When a substitutional sulfur impurity at the oxygen site complexed with a substitutional beryllium impurity at the gallium site (S_O–Be_Ga) in monoclinic Ga₂O₃ (charge +3, at a 6-fold site of Ga and a 4-fold site of O, C1 but nearly Cs symmetry) is calculated with PBEsol at r2SCAN's lattice (remark: the structure may be metastable in r2SCAN), the average distance between the defect S atom and 2 neighboring O atoms is 1.586 Å and the shortest Be–O bond length at the defect is 1.586 Å.